Simulation summary

Q: What does rSCAN give for Al substituting for Cu in hcp Cu (P63/mmc) (under +1.5% of biaxial strain in the (0001) plane, 1 in 36) (remark: doubtful)?
A: The mean density of states in a window of roughly ±0.4 eV centred on EF is 0.320 states/eV per atom.

Q: What does hybrid DFT (HSE06) give for a neutral Zr antisite on the Pd site in cubic Zr6PtPd (Pm-3, cubic) (32-atom simulation cell)?
A: The mean density of states in a window of roughly ±0.4 eV centred on EF is 0.890 states/eV per atom.